We ran PBEsol ΔSCF on r2SCAN geometries on the Cl_O–Al_Zr complex in monoclinic zirconium oxide [P21/c, #14] (charge 0, on the O site with 3 Zr at 2.05 to 2.16 Å, atom: Cl with 1 Al at 2.30 Å, 2 Zr at 2.50 to 2.53 Å and 7 O at 2.71 to 2.96 Å, part of the defect) (remark: such values missed their lab check, which had only other elements) and found that its Cl 2p XPS chemical shift vs. Cl on the O site (q = +1) is -0.38 eV. When the Cl_C–Al_Si complex in 4H-carborundum (4H polytype, charge 0, on the Si site with 4 C at 1.89 to 1.90 Å and the C site with 4 Si at 1.88 to 1.90 Å, atom: Cl with 3 Si at 2.23 to 2.60 Å and 1 Al at 2.28 Å, part of the defect) is calculated with r2SCAN ΔSCF (remark: such values missed their lab check, which had only other elements), the Cl 2p XPS chemical shift vs. Cl on the C site (q = +3) is -1.62 eV, the initial-state component of the Cl 2p XPS chemical shift, referenced to chlorine substituting for carbon in the +3 charge state is -1.75 eV and the core-hole screening contribution to the Cl 2p binding-energy shift with respect to substitutional Cl_C with charge +3 is 0.13 eV.